Computed values

## tetragonal SrNi2Ge2 in #139, (101) surface, 15.3 Å thick film
HSE06 results
remark: doubtful: it includes the strain energy of another functional's geometry
specific surface energy: 0.95 J/m²

## rhombohedral CoPdGe2Si2 in #160, (11-20) surface, 4.0 Å thick film
r²SCAN+rVV10 results
specific surface energy: 1.31 J/m²

## tetragonal magnesium silicide in #129, (100) surface, 6.2 Å thick film
r²SCAN results
specific surface energy: 0.92 J/m²

## TaNb2Si6 in C222, (001) surface, 19.7 Å film
MS-B86bl results
remark: doubtful: it includes the strain energy of another functional's geometry
specific surface energy: 2.38 J/m²

## tetragonal Mo4BSi in #124, (101) surface, 3.7 Å thick film
r²SCAN results
specific surface energy: 2.58 J/m²

## orthorhombic La3Cu in #62, (100) surface, 10.5 Å thick film
HSE06 results
remark: doubtful: it includes the strain energy of another functional's geometry
specific surface energy: 0.81 J/m²

## Ta5Mo4Pt in P4/mmm, (101) surface, 9.5 Å film
PET-MAD-S 1.6 (machine-learned potential) results
specific surface energy: 3.22 J/m²

## SrMg4Ga2 in Cmmm, (100) surface, 9.0 Å film
HSE06 results
remark: doubtful: it includes the strain energy of another functional's geometry
specific surface energy: 0.86 J/m²

## monoclinic Pd3Au4Cu in #12, (010) surface, 10.0 Å thick film
HSE06 results
remark: doubtful: it includes the strain energy of another functional's geometry
specific surface energy: 1.23 J/m²

## monoclinic Ba4PdAu in #15, (001) surface, 12.7 Å thick film
HISS results
remark: doubtful: it includes the strain energy of another functional's geometry
specific surface energy: 0.31 J/m²

## tetragonal Pd4Cu5 in #139, (110) surface, 11.3 Å thick film
BEEF-vdW results
remark: doubtful: it includes the strain energy of another functional's geometry
specific surface energy: 1.39 J/m²

## tetragonal Zr2WGe2 in #127, (100) surface, 6.8 Å thick film
HSE06 results
remark: doubtful: it includes the strain energy of another functional's geometry
specific surface energy: 2.51 J/m²

## tetragonal Mg3Au2In in #123, (101) surface, 9.4 Å thick film
PET-MAD-S 1.6 (machine-learned potential) results
specific surface energy: 0.98 J/m²

## orthorhombic Cr2AlB2 in #65, (100) surface, 5.8 Å thick film
GGA-PBEsol results
specific surface energy: 3.65 J/m²

## RbCuO2 in C2/c, (100) surface, 15.9 Å film
r²SCAN results
specific surface energy: 0.53 J/m²

## orthorhombic LaPdIn4 in #63, (110) surface, 13.2 Å thick film
HISS results
remark: doubtful: it includes the strain energy of another functional's geometry
specific surface energy: 0.97 J/m²

## Ag6ZnGa5 in C2/m, (010) surface, 4.4 Å film
LDA results
remark: doubtful: it includes the strain energy of another functional's geometry
specific surface energy: 1.11 J/m²

## Pt2Ni in I4/mmm, (100) surface, 4.1 Å film
HSE06 results
remark: doubtful: it includes the strain energy of another functional's geometry
specific surface energy: 2.01 J/m²

## rhombohedral RbLaSe2 in #166, (11-20) surface, 4.4 Å thick film
HSEsol results
remark: doubtful: it includes the strain energy of another functional's geometry
specific surface energy: 0.48 J/m²

## trigonal BaBi2O6 in #162, (11-20) surface, 11.2 Å thick film
r²SCAN results
specific surface energy: 0.94 J/m²

## BaVN3 in Cmcm, (100) surface, 6.4 Å film
r²SCAN results
remark: doubtful: it includes the strain energy of another functional's geometry
specific surface energy: 1.37 J/m²

## trigonal CaIr2O6 in #162, (10-11) surface, 6.6 Å thick film
r²SCAN+D3(BJ)-ATM results
remark: doubtful: the cells may be in different spin or electronic states, so their differences needn't come from the stated change
specific surface energy: 1.08 J/m²

## orthorhombic YMoO3 in #62, (100) surface, 8.8 Å thick film
GGA-PBEsol results
remark: not the ground state; doubtful: the cells may be in different spin or electronic states, so their differences needn't come from the stated change
specific surface energy: 1.31 J/m²

## tetragonal TaNb2Si2 in #127, (100) surface, 13.4 Å thick film
r²SCAN results
specific surface energy: 2.58 J/m²

## monoclinic zirconium oxide in #12, (010) surface, 16.3 Å thick film
GGA-PBEsol results
specific surface energy: 1.37 J/m²
experiment: ZrO2 (monoclinic, P21/c): mean surface energy 3.4 J/m² (surface enthalpy, anhydrous surface, averaged over facets, calorimetry on nanoparticles)

## Au2Ag7Ga2 in C2/m, (110) surface, 9.3 Å film
GGA-PBEsol results
specific surface energy: 0.97 J/m²

## V2RhC in P63/mmc, (11-20) surface, 7.1 Å film
LDA results
remark: doubtful: it includes the strain energy of another functional's geometry
specific surface energy: 3.43 J/m²

## rhombohedral MgNi6Ga8 in #148, (10-11) surface, 11.2 Å thick film
HSE06 results
remark: doubtful: it includes the strain energy of another functional's geometry
specific surface energy: 1.68 J/m²

## tetragonal Ag2CuSbSe4 in #121, (100) surface, 11.5 Å thick film
MACE-MPA-0 (machine-learned potential) results
specific surface energy: 0.37 J/m²

## monoclinic La3NiCu3 in #12, (100) surface, 10.0 Å thick film
HSE06 results
remark: doubtful: it includes the strain energy of another functional's geometry
specific surface energy: 1.06 J/m²

## rhombohedral CuGePS in #160, (11-20) surface, 7.5 Å thick film
r²SCAN+rVV10+SOC results
remark: doubtful: it includes the strain energy of another functional's geometry
specific surface energy: 0.84 J/m²

## rhombohedral ordered Mg0.25Cd0.25Zn0.5Te in #160, (11-20) surface, 11.0 Å thick film
r²SCAN results
specific surface energy: 0.29 J/m²